{"compound": "NASICON-type AgTi2(PO4)3", "system": "p-type conduction", "method": "HSE06 + SOC", "Seebeck coefficient at 300 K (doping 1e+18 per cm³) [μV/K]": 667, "Seebeck coefficient at 300 K (doping 1e+19 per cm³) [μV/K]": 470, "Seebeck coefficient at 300 K (doping 1e+20 per cm³) [μV/K]": 281, "Seebeck coefficient at 300 K (doping 1e+21 per cm³) [μV/K]": 131}
{"compound": "Zr2O(AsO4)2", "space_group": "#12", "system": "p-type conduction", "method": "HSE06 + SOC", "Seebeck coefficient at 300 K (doping 1e+18 per cm³) [μV/K]": 702, "Seebeck coefficient at 300 K (doping 1e+19 per cm³) [μV/K]": 504, "Seebeck coefficient at 300 K (doping 1e+20 per cm³) [μV/K]": 306, "Seebeck coefficient at 300 K (doping 1e+21 per cm³) [μV/K]": 117}
{"compound": "Ba2InAsS5", "space_group": "Cmc21", "system": "holes", "method": "r2SCAN + SOC", "Seebeck coefficient at 300 K (doping 1e+18 per cm³) [μV/K]": 599, "Seebeck coefficient at 300 K (doping 1e+19 per cm³) [μV/K]": 401, "Seebeck coefficient at 300 K (doping 1e+20 per cm³) [μV/K]": 205, "Seebeck coefficient at 300 K (doping 1e+21 per cm³) [μV/K]": 41}
{"compound": "SiS2", "space_group": "#14", "system": "p-type conduction", "method": "r2SCAN + SOC", "Seebeck coefficient at 300 K (doping 1e+18 per cm³) [μV/K]": 700, "Seebeck coefficient at 300 K (doping 1e+19 per cm³) [μV/K]": 502, "Seebeck coefficient at 300 K (doping 1e+20 per cm³) [μV/K]": 308, "Seebeck coefficient at 300 K (doping 1e+21 per cm³) [μV/K]": 133}
{"compound": "SNAS (Sr3Al3NbSi2O14)", "system": "CB electrons", "method": "HSE06 + SOC", "remark": "The electrons are so heavy that they may hop rather than move in bands, which the calculation assumes", "Seebeck coefficient at 300 K (doping 1e+18 per cm³) [μV/K]": -778, "Seebeck coefficient at 300 K (doping 1e+19 per cm³) [μV/K]": -579, "Seebeck coefficient at 300 K (doping 1e+20 per cm³) [μV/K]": -380, "Seebeck coefficient at 300 K (doping 1e+21 per cm³) [μV/K]": -176}
{"compound": "NaInW2O8", "space_group": "P2/c", "system": "holes", "method": "HSE06 + SOC", "Seebeck coefficient at 300 K (doping 1e+18 per cm³) [μV/K]": 707, "Seebeck coefficient at 300 K (doping 1e+19 per cm³) [μV/K]": 509, "Seebeck coefficient at 300 K (doping 1e+20 per cm³) [μV/K]": 311, "Seebeck coefficient at 300 K (doping 1e+21 per cm³) [μV/K]": 119}
{"compound": "barium titanium sulfide (Ba2TiS4)", "space_group": "#62", "system": "CB electrons", "method": "r2SCAN + SOC", "Seebeck coefficient at 300 K (doping 1e+18 per cm³) [μV/K]": -517, "Seebeck coefficient at 300 K (doping 1e+19 per cm³) [μV/K]": -322, "Seebeck coefficient at 300 K (doping 1e+20 per cm³) [μV/K]": -152, "Seebeck coefficient at 300 K (doping 1e+21 per cm³) [μV/K]": -68}
{"compound": "Zn2SeS", "space_group": "R3m", "system": "holes", "method": "HSE06 + SOC", "Seebeck coefficient at 300 K (doping 1e+18 per cm³) [μV/K]": 424, "Seebeck coefficient at 300 K (doping 1e+19 per cm³) [μV/K]": 236, "Seebeck coefficient at 300 K (doping 1e+20 per cm³) [μV/K]": 104, "Seebeck coefficient at 300 K (doping 1e+21 per cm³) [μV/K]": 42}
{"compound": "HgGeSe", "space_group": "#31", "system": "p-type conduction", "method": "HSE06 + SOC", "Seebeck coefficient at 300 K (doping 1e+18 per cm³) [μV/K]": 537, "Seebeck coefficient at 300 K (doping 1e+19 per cm³) [μV/K]": 340, "Seebeck coefficient at 300 K (doping 1e+20 per cm³) [μV/K]": 152, "Seebeck coefficient at 300 K (doping 1e+21 per cm³) [μV/K]": 43}
{"compound": "barite-type CsClO4", "system": "p-type conduction", "method": "r2SCAN + SOC", "remark": "The holes are so heavy that they may hop rather than move in bands, which the calculation assumes", "Seebeck coefficient at 300 K (doping 1e+18 per cm³) [μV/K]": 867, "Seebeck coefficient at 300 K (doping 1e+19 per cm³) [μV/K]": 668, "Seebeck coefficient at 300 K (doping 1e+20 per cm³) [μV/K]": 470, "Seebeck coefficient at 300 K (doping 1e+21 per cm³) [μV/K]": 272}
{"compound": "La2YInO6", "space_group": "P21/c", "system": "electrons", "method": "HSE06 + SOC", "Seebeck coefficient at 300 K (doping 1e+18 per cm³) [μV/K]": -398, "Seebeck coefficient at 300 K (doping 1e+19 per cm³) [μV/K]": -208, "Seebeck coefficient at 300 K (doping 1e+20 per cm³) [μV/K]": -62}
{"compound": "C12H12CdN12", "space_group": "#2", "system": "p-type conduction", "method": "r2SCAN + SOC", "remark": "The holes are so heavy that they may hop rather than move in bands, which the calculation assumes", "Seebeck coefficient at 300 K (doping 1e+18 per cm³) [μV/K]": 733, "Seebeck coefficient at 300 K (doping 1e+19 per cm³) [μV/K]": 534, "Seebeck coefficient at 300 K (doping 1e+20 per cm³) [μV/K]": 335, "Seebeck coefficient at 300 K (doping 1e+21 per cm³) [μV/K]": 132}
{"compound": "AgTaO(SeO3)2", "space_group": "#63", "system": "p-type conduction", "method": "r2SCAN + SOC", "remark": "The holes are so heavy that they may hop rather than move in bands, which the calculation assumes", "Seebeck coefficient at 300 K (doping 1e+18 per cm³) [μV/K]": 730, "Seebeck coefficient at 300 K (doping 1e+19 per cm³) [μV/K]": 532, "Seebeck coefficient at 300 K (doping 1e+20 per cm³) [μV/K]": 334, "Seebeck coefficient at 300 K (doping 1e+21 per cm³) [μV/K]": 140}
{"compound": "Sr(BF4)2", "space_group": "#164", "system": "p-type conduction", "method": "r2SCAN + SOC", "remark": "The holes are so heavy that they may hop rather than move in bands, which the calculation assumes", "Seebeck coefficient at 300 K (doping 1e+18 per cm³) [μV/K]": 808, "Seebeck coefficient at 300 K (doping 1e+19 per cm³) [μV/K]": 610, "Seebeck coefficient at 300 K (doping 1e+20 per cm³) [μV/K]": 412, "Seebeck coefficient at 300 K (doping 1e+21 per cm³) [μV/K]": 224}
{"compound": "kyanite (Al2SiO5)", "system": "p-type conduction", "method": "HSE06 + SOC", "Seebeck coefficient at 300 K (doping 1e+18 per cm³) [μV/K]": 676, "Seebeck coefficient at 300 K (doping 1e+19 per cm³) [μV/K]": 478, "Seebeck coefficient at 300 K (doping 1e+20 per cm³) [μV/K]": 282, "Seebeck coefficient at 300 K (doping 1e+21 per cm³) [μV/K]": 104}
{"compound": "Ba2MgC6O6N6", "space_group": "#148", "system": "p-type conduction", "method": "r2SCAN + SOC", "remark": "The holes are so heavy that they may hop rather than move in bands, which the calculation assumes", "Seebeck coefficient at 300 K (doping 1e+18 per cm³) [μV/K]": 790, "Seebeck coefficient at 300 K (doping 1e+19 per cm³) [μV/K]": 592, "Seebeck coefficient at 300 K (doping 1e+20 per cm³) [μV/K]": 393, "Seebeck coefficient at 300 K (doping 1e+21 per cm³) [μV/K]": 194}
{"compound": "intermetallic TbAgPb", "space_group": "#186", "system": "p-type conduction", "method": "r2SCAN + SOC", "remark": "The undoped crystal's own electrons and holes change the coefficient by 10 μV/K or more up to 10²⁰ per cm³ at 300 K, up to 10²⁰ at 600 K and up to 10²¹ at 900 K, and the second set's often at heavier doping and lower temperature too. Those values, of which some even have their sign reversed, hang on the overlap, and on giving electrons and holes the same relaxation time. r2SCAN can close a real gap. In the DFT code and without spin-orbit coupling, HSE06 gives these bands no gap", "Seebeck coefficient at 300 K (doping 1e+18 per cm³) [μV/K]": -16, "Seebeck coefficient at 300 K (doping 1e+19 per cm³) [μV/K]": -16, "Seebeck coefficient at 300 K (doping 1e+20 per cm³) [μV/K]": -16, "Seebeck coefficient at 300 K (doping 1e+21 per cm³) [μV/K]": 11}
{"compound": "Au2O(SeO3)2", "space_group": "#32", "system": "p-type conduction", "method": "r2SCAN + SOC", "remark": "The undoped crystal's own electrons and holes change the coefficient by 10 μV/K or more up to 10¹⁸ per cm³ at 900 K, and the second set's often at heavier doping and lower temperature too. Those values hang on the gap, and on giving electrons and holes the same relaxation time. r2SCAN usually makes a gap too narrow. HSE06 gives these bands a gap of 3.03 eV; The holes are so heavy that they may hop rather than move in bands, which the calculation assumes", "Seebeck coefficient at 300 K (doping 1e+18 per cm³) [μV/K]": 804, "Seebeck coefficient at 300 K (doping 1e+19 per cm³) [μV/K]": 605, "Seebeck coefficient at 300 K (doping 1e+20 per cm³) [μV/K]": 406, "Seebeck coefficient at 300 K (doping 1e+21 per cm³) [μV/K]": 206}
{"compound": "magnesium zinc oxide (MgZn2O3)", "space_group": "#71", "system": "CB electrons", "method": "HSE06 + SOC", "Seebeck coefficient at 300 K (doping 1e+18 per cm³) [μV/K]": -326, "Seebeck coefficient at 300 K (doping 1e+19 per cm³) [μV/K]": -146, "Seebeck coefficient at 300 K (doping 1e+20 per cm³) [μV/K]": -39}
{"compound": "HfZrTiPd4As4", "space_group": "Pm", "system": "holes", "method": "HSE06 + SOC", "Seebeck coefficient at 300 K (doping 1e+18 per cm³) [μV/K]": 3, "Seebeck coefficient at 300 K (doping 1e+19 per cm³) [μV/K]": 3, "Seebeck coefficient at 300 K (doping 1e+20 per cm³) [μV/K]": 8, "Seebeck coefficient at 300 K (doping 1e+21 per cm³) [μV/K]": 29}
{"compound": "BiSiTe3", "space_group": "R-3", "system": "electrons", "method": "HSE06 + SOC", "Seebeck coefficient at 300 K (doping 1e+18 per cm³) [μV/K]": -264, "Seebeck coefficient at 300 K (doping 1e+19 per cm³) [μV/K]": -114, "Seebeck coefficient at 300 K (doping 1e+20 per cm³) [μV/K]": -55}
{"compound": "cubic Hf3N4", "space_group": "I-43d", "system": "electrons", "method": "HSE06 + SOC", "Seebeck coefficient at 300 K (doping 1e+18 per cm³) [μV/K]": -434, "Seebeck coefficient at 300 K (doping 1e+19 per cm³) [μV/K]": -240, "Seebeck coefficient at 300 K (doping 1e+20 per cm³) [μV/K]": -83, "Seebeck coefficient at 300 K (doping 1e+21 per cm³) [μV/K]": -21}
{"compound": "ZrSi2O6", "space_group": "#15", "system": "CB electrons", "method": "HSE06 + SOC", "remark": "The electrons are so heavy that they may hop rather than move in bands, which the calculation assumes", "Seebeck coefficient at 300 K (doping 1e+18 per cm³) [μV/K]": -774, "Seebeck coefficient at 300 K (doping 1e+19 per cm³) [μV/K]": -576, "Seebeck coefficient at 300 K (doping 1e+20 per cm³) [μV/K]": -377, "Seebeck coefficient at 300 K (doping 1e+21 per cm³) [μV/K]": -178}
{"compound": "SrCu2SiSe4", "space_group": "#23", "system": "CB electrons", "method": "r2SCAN + SOC", "remark": "The undoped crystal's own electrons and holes change the coefficient by 10 μV/K or more up to 10¹⁸ per cm³ at 900 K, and the second set's often at heavier doping and lower temperature too. Those values hang on the gap, and on giving electrons and holes the same relaxation time. r2SCAN usually makes a gap too narrow. HSE06 gives these bands a gap of 1.31 eV", "Seebeck coefficient at 300 K (doping 1e+18 per cm³) [μV/K]": -374, "Seebeck coefficient at 300 K (doping 1e+19 per cm³) [μV/K]": -186, "Seebeck coefficient at 300 K (doping 1e+20 per cm³) [μV/K]": -56}
{"compound": "SiAsSe3", "space_group": "#148", "system": "CB electrons", "method": "r2SCAN + SOC", "Seebeck coefficient at 300 K (doping 1e+18 per cm³) [μV/K]": -572, "Seebeck coefficient at 300 K (doping 1e+19 per cm³) [μV/K]": -375, "Seebeck coefficient at 300 K (doping 1e+20 per cm³) [μV/K]": -188, "Seebeck coefficient at 300 K (doping 1e+21 per cm³) [μV/K]": -62}
{"compound": "CaBi6V4O20", "space_group": "P-1", "system": "holes", "method": "r2SCAN + SOC", "Seebeck coefficient at 300 K (doping 1e+18 per cm³) [μV/K]": 680, "Seebeck coefficient at 300 K (doping 1e+19 per cm³) [μV/K]": 482, "Seebeck coefficient at 300 K (doping 1e+20 per cm³) [μV/K]": 285, "Seebeck coefficient at 300 K (doping 1e+21 per cm³) [μV/K]": 87}
{"compound": "rhodium molybdenum oxide (Rh2MoO6)", "space_group": "#136", "system": "p-type conduction", "method": "HSE06 + SOC", "Seebeck coefficient at 300 K (doping 1e+18 per cm³) [μV/K]": 708, "Seebeck coefficient at 300 K (doping 1e+19 per cm³) [μV/K]": 510, "Seebeck coefficient at 300 K (doping 1e+20 per cm³) [μV/K]": 315, "Seebeck coefficient at 300 K (doping 1e+21 per cm³) [μV/K]": 141}
{"compound": "Ba(BF4)F", "space_group": "#31", "system": "CB electrons", "method": "r2SCAN + SOC", "Seebeck coefficient at 300 K (doping 1e+18 per cm³) [μV/K]": -428, "Seebeck coefficient at 300 K (doping 1e+19 per cm³) [μV/K]": -235, "Seebeck coefficient at 300 K (doping 1e+20 per cm³) [μV/K]": -81, "Seebeck coefficient at 300 K (doping 1e+21 per cm³) [μV/K]": -37}
{"compound": "beryllium bromide (BeBr2)", "space_group": "#72", "system": "CB electrons", "method": "HSE06 + SOC", "Seebeck coefficient at 300 K (doping 1e+18 per cm³) [μV/K]": -436, "Seebeck coefficient at 300 K (doping 1e+19 per cm³) [μV/K]": -246, "Seebeck coefficient at 300 K (doping 1e+20 per cm³) [μV/K]": -96, "Seebeck coefficient at 300 K (doping 1e+21 per cm³) [μV/K]": -45}
{"compound": "W2SeS3", "space_group": "Pm", "system": "electrons", "method": "r2SCAN + SOC", "remark": "The undoped crystal's own electrons and holes change the coefficient by 10 μV/K or more up to 10¹⁸ per cm³ at 900 K, and the second set's often at heavier doping and lower temperature too. Those values hang on the gap, and on giving electrons and holes the same relaxation time. r2SCAN usually makes a gap too narrow. HSE06 gives these bands a gap of 1.39 eV", "Seebeck coefficient at 300 K (doping 1e+18 per cm³) [μV/K]": -506, "Seebeck coefficient at 300 K (doping 1e+19 per cm³) [μV/K]": -312, "Seebeck coefficient at 300 K (doping 1e+20 per cm³) [μV/K]": -141, "Seebeck coefficient at 300 K (doping 1e+21 per cm³) [μV/K]": -69}
{"compound": "Ba2SiN2", "space_group": "Cmce", "system": "holes", "method": "r2SCAN + SOC", "remark": "The undoped crystal's own electrons and holes change the coefficient by 10 μV/K or more up to 10²⁰ per cm³ at 300 K, up to 10²⁰ at 600 K and up to 10²¹ at 900 K, and the second set's often at heavier doping and lower temperature too. Those values, of which some even have their sign reversed, hang on the overlap, and on giving electrons and holes the same relaxation time. r2SCAN can close a real gap", "Seebeck coefficient at 300 K (doping 1e+18 per cm³) [μV/K]": 3, "Seebeck coefficient at 300 K (doping 1e+19 per cm³) [μV/K]": 12, "Seebeck coefficient at 300 K (doping 1e+20 per cm³) [μV/K]": 72, "Seebeck coefficient at 300 K (doping 1e+21 per cm³) [μV/K]": 11}
{"compound": "barium magnesium oxide (BaMgO2)", "space_group": "#152", "system": "p-type conduction", "method": "HSE06 + SOC", "remark": "The holes are so heavy that they may hop rather than move in bands, which the calculation assumes", "Seebeck coefficient at 300 K (doping 1e+18 per cm³) [μV/K]": 773, "Seebeck coefficient at 300 K (doping 1e+19 per cm³) [μV/K]": 575, "Seebeck coefficient at 300 K (doping 1e+20 per cm³) [μV/K]": 377, "Seebeck coefficient at 300 K (doping 1e+21 per cm³) [μV/K]": 180}